## Pt-Pd-Ni compound PtPd3Ni4 (Cm), magnetic ordering: ferromagnetic
GGA-PBEsol results
E_form: 0.02 eV per atom

## K2TeBr4I2 (C2/m)
PET-MAD-S 1.6+D3(BJ) (machine-learned potential) results
E_form: -1.28 eV per atom

## V-Os compound V2Os (P-3m1)
SevenNet-l3i5 (machine-learned potential) results
E_form: -0.33 eV per atom

## platinum iron phosphide (PtFeP2) (P21/m)
SCAN+rVV10 results
remark: doubtful: it includes the strain energy of another functional's geometry
E_form: -0.42 eV per atom

## MnCdAl2 (I4/mmm)
SevenNet-0 (machine-learned potential) results
E_form: 0.05 eV per atom

## VP2S6 (R3)
r2SCAN+D3(BJ) results
E_form: -0.56 eV per atom

## ordered WPtSe2.5Te1.5 (P3m1)
rVV10 results
E_form: -0.11 eV per atom

## InB3AsSb3 (Pmm2)
r2SCAN meta-GGA results
E_form: 0.30 eV per atom

## niobium aluminum carbide (Nb5AlC2) (P-6m2)
PET-OMat-S (machine-learned potential) results
E_form: -0.39 eV per atom

## La3Mg4Sc (P4/mmm)
HSE06 hybrid DFT results
E_form: -0.11 eV per atom

## Mg2Mn2S3Se (C2/m)
r2SCAN meta-GGA results
remark: doubtful: it includes the strain energy of another functional's geometry
E_form: -1.31 eV per atom

## As2Se3 (P-3m1)
RPA@r2SCAN results
E_form: -0.08 eV per atom
expt.: As2Se3 (monoclinic, P21/c): formation enthalpy = -102.5 kJ/mol, or -0.2125 eV/atom (298.15 K)

## Mg5HgSe4Te2 (P3m1)
rSCAN results
remark: doubtful: it includes the strain energy of another functional's geometry
E_form: -1.13 eV per atom

## Hf2Sn (P63/mmc)
GGA-PBEsol results
E_form: -0.36 eV per atom

## ordered ZnS0.5Se0.5 (P3m1)
DFT-LDA results
remark: doubtful: it includes the strain energy of another functional's geometry
E_form: -0.75 eV per atom

## indium copper aluminum germanide (In3CuAl3Ge2) (P-62m)
HSE06 hybrid DFT results
E_form: 0.08 eV per atom